{"formula": "SnSe2", "sg": "I-42d", "xc": "GGA-PBE", "Voigt–Reuss–Hill shear modulus [GPa]": 6.08, "VRH-averaged elastic modulus E [GPa]": 15.15, "C11 [GPa]": 17.96, "C12 [GPa]": 0.22, "C13 [GPa]": 10.94}
{"formula": "AlTa3C2 MAX phase", "case": "[0001] axis strained uniaxially by -1.5%", "xc": "GGA-PBE", "D(E) averaged from about 0.4 eV below to about 0.4 eV above E_F [states/eV per atom]": 0.205}